First-principles data

r²SCAN run on wurtzite gallium mononitride (P63mc), arsenic–calcium defect pair (As_N–Ca_Ga), charge +3, atom: N with 1 As at 1.89 Å, 2 Ga at 1.94 to 1.96 Å and 1 Ca at 2.24 Å, 1.7 Å from the defect finished: QTAIM atomic charge of N in the ground state = -1.49 e, defect-induced change in the Bader charge on nitrogen = 0.12 e
optB88-vdW on rev-vdW-DF2 geometries run on bare Ta(110), ordered monolayer of the sulfonic acid C12H26O3S (R-SO3H → RSO3* + ½ H2, R = dodecyl), 5.21 molecules per nm², 2 per cell (remark: not checked against measurements; noisy by about 0.05 eV) finished: substrate work function before coating = 4.99 eV
r2SCAN+rVV10 run on bare monoclinic ZrO2(001), C atom (in C3H9Si; bonded to 3 H and Si; one of 3 alike) of reacted SiMe3Cl (split into C3H9Si (on O) and Cl (on Zr)), coverage 0.93 per nm² (remark: the surface is metastable, as it has a lower form; other products may be lower) finished: minimum C–H bond length = 1.09 Å, largest bonded C–H distance = 1.10 Å, C-Si bond distance = 1.87 Å, height relative to the topmost heavy atom of the surface before adsorption = 2.5 Å
r2SCAN+rVV10 run on H-saturated diamond(100)-(2×1) (one H per dimer atom) bearing 2.0 adsorbed HF per nm², cell area 1.01 nm² (remark: a rebuilt layer, which a real surface needn't reach; this method missed its lab check on level shifts) finished: ΔV_vac relative to the unmodified surface, referenced to the bulk-like potential in the slab interior = 0.75 eV
DD-r2SCAN run on diamond-cubic germanium, substitutional palladium dopant (Pd_Ge), lowest-energy structure taken separately for each charge (remark: the spin is unsure) finished: lowest eigenvalue of the elastic dipole tensor in charge state -1, with the Fermi level at the VBM (positive for lattice expansion) = -6.3 eV, median eigenvalue of P_ij for q = -1 and E_F = E_v (positive = lattice expansion) = -1.6 eV, largest principal elastic dipole component, q = -1, Fermi level referenced to and set at the VBM (positive sign for lattice dilation) = 7.6 eV
r2SCAN+rVV10 run on short-circuited Ru/wz-Al0.67Sc0.33N/Ru heterostructure with all layers (0001)-oriented, 8 cation planes thick, ordered alloy with zigzag chains of the rarer cation, hcp Ru strained to fit the film, abrupt single-domain model, with 2/3 N added for each outermost cation at its top interface, polarized away from the top interface (remark: not checked against measurements; includes any change in the interface's reconstruction) finished: uncorrected N incorporation energy at the stoichiometric interface, referenced to N2 at 0 K = 0.57 eV per N added
rev-vdW-DF2 run on Al(C2H5)3_ad on the RhAl(110) facet terminated by both Al and Rh and already bearing PF3 at a surface density of 3.0 nm⁻², A = 1.01 nm² (remark: a bond is so stretched that an adsorbate may be little more than its pieces; the layer rearranges into a higher form than its reference, and a lower one may exist; an adsorbed state may be short-lived; it may split as it lands) finished: minimum adsorbate–surface Al–Rh distance = 2.52 Å, minimum Al-Al bond length between adsorbate and surface = 3.08 Å, minimum adsorbate–surface C–Rh distance = 2.19 Å, r_max(C–C), adsorbate-internal bonds = 1.54 Å, longest Al-C bond length in the adsorbate = 2.00 Å
r2SCAN on r2SCAN+rVV10 geometries run on Mo(110)-(2×1)-O (θ = 1/2, 3-fold hollow sites), Si atom (in C8H21N2Si; bonded to H and 2 N, and to O of the surface) of reacted SiH2(NHtBu)2 (split into C8H21N2Si (on O) and H (on Mo)), surface concentration Γ = 0.55 nm⁻² (remark: other products may be lower) finished: atoms-in-molecules (AIM) charge on Si in the ground state = 2.99 e, Si Bader charge (core-hole state, incl. hole charge) = 2.77 e, Bader electron gain ΔN of the adsorbate in response to core ionization (overestimates the transferred charge) = 0.43
HSE run on pseudomorphic Al0.25Ga0.75N on GaN(0001), Ga atom (bonded to 4 N at 1.95 to 1.96 Å; 3.4 Å from the defect's centre; 4.2 Å into the Al0.25Ga0.75N from the interface at the Ga face (0001) of GaN) (the higher in binding energy of 2 such) at interstitial H (charge +1; 5.3 Å into the Al0.25Ga0.75N from the interface at the Ga face (0001) of GaN) in a stack (remark: one small model of the interface; the alloy is an ordered stand-in) finished: gallium partial atomic charge (IAO scheme, ground state) = 0.86 e
GGA-PBEsol run on wolfram (Im-3m), kink in a step parallel to the [001] direction on the (110) facet, W atom with coordination number 7 (cutoff 3.28 Å) on the unreconstructed (14 7 -1) vicinal surface, kink spacing 11.0 Å, terrace width 6.7 Å finished: outward displacement from the bulk position normal to the vicinal surface = -0.22 Å, average bond length change relative to bulk = -3.8 %, ε_d − E_F (occupied states only) = -2.19 eV
PBEsol on rescaled r2SCAN geometries run on trimolybdenum silicide (Pm-3n), C bound to the Mo vacancy (remark: not checked against measurements) finished: log10 of the vacancy-to-host-atom ratio at which half of the carbon is trapped at 100 °C = -34.1, log10 of the vacancy-to-host-atom ratio at which half of the carbon is trapped at 400 °C = -19.2, log10 of the vacancy-to-host-atom ratio at which half of the carbon is trapped at 800 °C = -12.4
ωB97M-V/SMD//B3LYP-D4 run on second transition state in the aqueous cleavage of the Si-F bond of Si(OH)3-F by acid hydrolysis with H3O⁺, no further explicit waters, etchant at 1 mol/L, associative path; at this point: Si-F breaks and H transfer finished: Si-F WBO (bond to leaving group) = 0.26, IAO partial charge of the central Si = 1.99 e, leaving-fluorine IAO charge = -0.55 e
optB86b-vdW run on a bilayer of GaSe-type GaInSe2 (Se-In-Ga-Se from the bottom) on GaSe-type GaInSe2 (Se-Ga-In-Se from the bottom) in AbbA BaaB stacking, sites lettered from the bottom, anions in capitals (remark: not checked against measurements; sensitive to the choice of valence shells) finished: interlayer distance between facing atomic planes = 3.118 Å
r2SCAN+rVV10 run on unsupported (001) nanosheet comprising 6 cationic layers of m-Hf0.5Zr0.5O2 (P21/c), hafnium and zirconium in alternating planes, 1 × (replacement of 3 O with 2 N) on each side per 27 Å² surface cell (remark: not checked against measurements) finished: surface stress σ_s parallel to the 5.11 Å side of the cell (+ tensile, − compressive) = -0.22 N/m, surface stress component perpendicular to the 5.11 Å axis (positive in tension) = 5.09 N/m, absolute shear surface stress along the 5.11 Å lattice vector = 4.52 N/m
r2SCAN ΔSCF on HSE06 geometries run on SiO2 on (110) silicon, Si atom (bonded to 1 O at 1.64 Å and 3 Si at 2.34 to 2.38 Å; 3.2 Å from the defect's centre; 1.0 Å into the Si from the interface) at interstitial H (charge +1; 1.7 Å into the Si from the interface) in a stack (remark: atoms' shifts narrowly missed their lab check; one small model of the interface; the frozen core made Si's shifts 12% too large in test molecules) finished: Si 2p core-level shift relative to the same atom in the defect-free structure = 0.62 eV
HISS run on alpha-quartz GeO2 (P3121), interstitial H, net spin 1 μB at charge 0 and 0 μB at charge -1 (remark: one charge is never the lowest (negative U); one vibration describes it poorly; such barriers missed their lab check, and real ones can be far lower) finished: ΔE_b for electron capture, q = 0 (classical, from potential energy curves along the configuration coordinate) = 0.05 eV, Marcus activation energy for electron capture by the defect in charge state 0 = 0.07 eV, ΔE_b for hole capture, q = -1 (classical, from potential energy curves along the configuration coordinate) = 1.61 eV, ΔE_b for h⁺ capture (Marcus), initial charge state -1 = 0.74 eV
harmonic transition-state theory on rev-vdW-DF2 run on reaction Ir(C2H4)2(acac)* → Ir(C2H4)(acac)* + C2H4* on Ir(211) precovered with 7.7 NH per nm², 1.82 nm² cell, acac: acetylacetonate (remark: this method missed its lab check on clean surfaces' barriers; the barrier may be far too high, as the path may not begin at the reactant's lowest pose; may be too fast, as any rise to the separated fragments isn't counted) finished: log10 of the rate constant of the forward reaction in s⁻¹ at 200 °C = 6.5, log10 of the rate constant of the forward reaction in s⁻¹ at 300 °C = 7.8, log10 of the rate constant of the forward reaction in s⁻¹ at 400 °C = 8.7
rev-vdW-DF2//r2SCAN+rVV10 run on otherwise clean GaAs(110), strained by +3.0% in its plane, reaction H* + H* → H2(g) (recombinative desorption) at two bonded surface atoms (Ga-H and As-H), 1.44 nm² cell (remark: not checked against measurements) finished: reaction energy including product desorption = 0.03 eV, reaction energy to the adsorbed products, before desorption = -0.02 eV, ΔE_des of the gaseous product = 0.06 eV
DD-r2SCAN run on bixbyite scandium sesquioxide, nitrogen–nitrogen defect pair (N_O–N_O), lowest-energy structure taken separately for each charge (remark: not checked against measurements) finished: charge-state +2 relaxation volume, Fermi level pinned to the valence band edge = 6.4 Å3, defect relaxation volume in charge state +2 at E_F = E_CBM = 9.0 Å3
r²SCAN run on initially bare Si(100), with buckled dimers (p(2×2)), after adding 10.2 Cl per nm², one impact of a neutral 25 eV Ar atom, incident along the normal, on a line that passes 1.95 Å from Cl 1.1 Å below the top and 1.75 Å from Si 4.3 Å below the top, slab at 0 K (remark: not checked against measurements; a longer run might end differently; one trajectory, not a mean) finished: reaction energy for initial slab + free projectile → relaxed slab + outgoing species at rest = 0.93 eV
rev-vdW-DF2 run on adsorbed 2-atom Pt cluster on hydroxylated monoclinic-phase HfO2(-111) carrying 2.3 terminal and 2.3 bridging OH per nm², without surface reaction (remark: the same calculation in r2SCAN+rVV10 missed its lab check; rests on an intact structure that is metastable against reacting with the surface) finished: energy difference between heaped or upright and flat-lying structures (former minus latter) = 0.58 eV
r2SCAN+rVV10 with HSE06 band edges run on ZnTe (F-43m), Mn on Zn's site, in the growth that favours it most, with chemical potentials relative to the elements of -1.18 eV for Mn and -0.99 eV for Zn (remark: not checked against measurements) finished: charge-state 0 formation energy (E_F at the VB maximum) = 0.14 eV, charge-state -1 formation energy (E_F at the VB maximum) = 2.74 eV, defect formation energy E^f for a mid-gap Fermi level = 0.14 eV
HSE06 on r2SCAN geometries run on amorphous In-Zn oxide (In:Zn = 1:1), Zn atom (bonded to 4 O; 3.66 Å from the defect) (the lower in coupling of 2 such) at an O vacancy holding one H (charge -1; as H on metal; the missing O was bonded to 1 In and 2 Zn; nearest metals Zn at 1.7 Å, Zn at 1.9 Å, In at 2.1 Å, Zn at 3.3 Å and Zn at 3.5 Å) (remark: such values missed their lab check; a learned potential made the glass; it may ionize in a larger cell; metals trap two of the electrons, and in HSE06 such forms are almost never as stable as charge +1) finished: ⁶⁷Zn quadrupolar coupling constant C_Q = -21.1 MHz
PBE0-D3(BJ)/SMD//B3LYP-D4 run on Si–O bond cleavage in SiF3-OSiH3 (a cluster model of SiO2) by HF in aqueous solution, 1 extra explicit H2O, etchant concentration 1 mol/L, stepwise via adduct (remark: this method missed its lab check; a structure keeps a stray imaginary mode) finished: ΔG of the second intermediate vs. separated reactants (adduct, 25 °C) = 24.9 kJ mol⁻¹